DFT results

| Crystal | Symmetry | Case | Method | Remark | Result |
|---|---|---|---|---|---|
| A15 Nb3Ir | - | Ge substituting for Nb, substitution level 1/24 | PBEsol | - | near-Fermi-level density of states (DOS, window half-width ≈ 0.4 eV) 0.739 states/eV per atom |
| Ca3InO | Pm-3m, #221 | - | r2SCAN+D4 | - | near-Fermi-level density of states (DOS, window half-width ≈ 0.4 eV) 0.507 states/eV per atom |
| Ti2Ag | I4/mmm, #139 | Cu substituting for Ti, substitution level 1/18 | HSE06 | - | near-Fermi-level density of states (DOS, window half-width ≈ 0.4 eV) 0.446 states/eV per atom |
| PoSe3 | Im-3m | Ag substituting for Po, 1 in 16 | LDA | doubtful: the cell isn't fully relaxed | near-Fermi-level density of states (DOS, window half-width ≈ 0.4 eV) 0.421 states/eV per atom |
| IrCuZn6 | Pmm2, #25 | - | PBEsol | - | near-Fermi-level density of states (DOS, window half-width ≈ 0.4 eV) 0.294 states/eV per atom |
| Ti6ZnBi | P-6m2, #187 | neutral vacant Ti site (site 2 of 2), supercell size: 24 atoms | WC | - | near-Fermi-level density of states (DOS, window half-width ≈ 0.4 eV) 1.272 states/eV per atom |
| Hf2Zr5C7 | R-3m, #166 | neutral vacant Hf site, supercell size: 42 atoms | r2SCAN+SOC | - | near-Fermi-level density of states (DOS, window half-width ≈ 0.4 eV) 0.255 states/eV per atom |
| Co5NiAl6 | P2/m, #10 | - | PBEsol | - | near-Fermi-level density of states (DOS, window half-width ≈ 0.4 eV) 0.543 states/eV per atom |
| Pt8Te | I4/mmm, #139 | neutral vacant Pt site (next to 11 Pt and 1 Te), supercell size: 27 atoms | TM | - | near-Fermi-level density of states (DOS, window half-width ≈ 0.4 eV) 0.935 states/eV per atom |
| Sc3Si5 | P1, #1 | - | LDA | - | near-Fermi-level density of states (DOS, window half-width ≈ 0.4 eV) 0.323 states/eV per atom |
| Mg5Pd4Ni | P4/mmm, #123 | Pt substituting for Pd (next to 8 Mg, 1 Ni and 5 Pd), substitution level 1/16 | PBEsol | - | near-Fermi-level density of states (DOS, window half-width ≈ 0.4 eV) 0.330 states/eV per atom |
| Y3Ag3Al7Ge | Cm | close pair | PBEsol | - | near-Fermi-level density of states (DOS, window half-width ≈ 0.4 eV) 0.392 states/eV per atom; E(pair) − E(isolated defects) 0.038 eV |